First-principles data

hybrid DFT (HSE06) run on tetragonal AlZn5Ag2 (No. 139) finished: electronic density of states near the Fermi level (within about 0.2 eV) = 0.272 states/eV per atom
DFT (r2SCAN) run on orthorhombic Al2In3NSb4 (No. 44) finished: electronic density of states near the Fermi level (within about 0.2 eV) = 0.066 states/eV per atom
r2SCAN+D3(BJ) run on ZrMoS4 (Pm), +1.5% biaxial strain in the (001) plane finished: electronic density of states near the Fermi level (within about 0.2 eV) = 0.597 states/eV per atom, strain energy per atom = 6.102 meV per atom, half-trace of the in-plane stress tensor (compression negative) = 3.158 GPa
hybrid DFT (HSE06) run on cubic Pt3Nb (No. 221), on the lattice of NbRh3 finished: electronic density of states near the Fermi level (within about 0.2 eV) = 0.960 states/eV per atom, average Fermi velocity = 3.473 10⁵ m/s
MS0 run on triclinic AlGe (No. 2) finished: electronic density of states near the Fermi level (within about 0.2 eV) = 0.022 states/eV per atom
r2SCAN+rVV10 run on tetragonal ZnCuSr (No. 129) finished: electronic density of states near the Fermi level (within about 0.2 eV) = 0.570 states/eV per atom
hybrid DFT (HSE06) run on MgLaZnIn2 (I4mm) finished: electronic density of states near the Fermi level (within about 0.2 eV) = 0.213 states/eV per atom
DFT (r2SCAN) run on cubic Ag4AlTa (No. 216) finished: electronic density of states near the Fermi level (within about 0.2 eV) = 1.094 states/eV per atom
HSEsol run on tetragonal Al2NiIr2FeTi2 (No. 115) finished: electronic density of states near the Fermi level (within about 0.2 eV) = 0.250 states/eV per atom
hybrid DFT (HSE06) run on tetragonal Hf2Ge (No. 140), +4.5% uniaxial strain along [100] (remark: doubtful) finished: electronic density of states near the Fermi level (within about 0.2 eV) = 0.311 states/eV per atom
DFT-PBEsol run on trigonal TaHfN (No. 156) finished: electronic density of states near the Fermi level (within about 0.2 eV) = 0.226 states/eV per atom, average Fermi velocity = 4.592 10⁵ m/s, modulus of rigidity (Hill average) = 130.9 GPa, aggregate Young's modulus Y (VRH) = 332.9 GPa, elastic stiffness constant C11 = 432.6 GPa, elastic stiffness constant C12 = 152.9 GPa
DFT (LDA) run on hexagonal InAu5 (No. 189) finished: electronic density of states near the Fermi level (within about 0.2 eV) = 0.288 states/eV per atom
DFT (LDA) run on tetragonal Ga2Fe2YC (No. 123), +3% biaxial strain in the (001) plane finished: electronic density of states near the Fermi level (within about 0.2 eV) = 0.864 states/eV per atom, strain energy per atom = 28.60 meV per atom, half-trace of the in-plane stress tensor (compression negative) = 11.02 GPa
PBEsol+D3(BJ) run on tetragonal Al2ZnMgSr (No. 119) finished: electronic density of states near the Fermi level (within about 0.2 eV) = 0.454 states/eV per atom
DFT-PBEsol run on tetragonal ZnNiLa (No. 129) finished: electronic density of states near the Fermi level (within about 0.2 eV) = 0.728 states/eV per atom, directionally averaged bare plasma frequency = 4.569 eV, free-carrier plasma energy in the ab plane = 5.207 eV, c-axis unscreened plasma energy = 2.902 eV, product of resistivity and electron mean free path, averaged over directions = 11.63 10⁻¹⁶ Ω m², ρλ figure of merit for basal-plane transport = 9.083 10⁻¹⁶ Ω m²
mTASK run on rhombohedral Sn4Ag3 (No. 166) finished: electronic density of states near the Fermi level (within about 0.2 eV) = 0.379 states/eV per atom
HSE06+D3(BJ) run on HfTiSe2Te2 (Pm), +1.5% biaxial strain in the (100) plane finished: electronic density of states near the Fermi level (within about 0.2 eV) = 0.157 states/eV per atom, strain energy per atom = 4.025 meV per atom, half-trace of the in-plane stress tensor (compression negative) = 1.661 GPa
WC run on D022 Ni3Mo (No. 139) finished: electronic density of states near the Fermi level (within about 0.2 eV) = 0.742 states/eV per atom, average Fermi velocity = 3.123 10⁵ m/s
LDA+SOC run on SrAgP (P-6m2) finished: electronic density of states near the Fermi level (within about 0.2 eV) = 0.188 states/eV per atom, average Fermi velocity = 3.508 10⁵ m/s
AM05 run on TaPdIn (Cmcm) finished: electronic density of states near the Fermi level (within about 0.2 eV) = 0.435 states/eV per atom
r2SCAN-L run on tetragonal Pt2Ta (No. 139) finished: electronic density of states near the Fermi level (within about 0.2 eV) = 0.407 states/eV per atom, average Fermi velocity = 5.199 10⁵ m/s
r2SCAN+SOC run on tetragonal AlEuSr2 (No. 99) finished: electronic density of states near the Fermi level (within about 0.2 eV) = 1.107 states/eV per atom, maximum local spin moment = 6.586 μ_B, maximum on-site orbital magnetic moment (absolute value) = 0.273 μ_B
hybrid DFT (HSE06) run on tetragonal InZnSc2 (No. 123) finished: electronic density of states near the Fermi level (within about 0.2 eV) = 0.498 states/eV per atom, average Fermi velocity = 4.206 10⁵ m/s, modulus of rigidity (Hill average) = 45.76 GPa, aggregate Young's modulus Y (VRH) = 114.4 GPa, elastic stiffness constant C11 = 106.0 GPa, elastic stiffness constant C12 = 59.32 GPa
r2SCAN+SOC run on trigonal GaZn6Y2 (No. 164) finished: electronic density of states near the Fermi level (within about 0.2 eV) = 0.528 states/eV per atom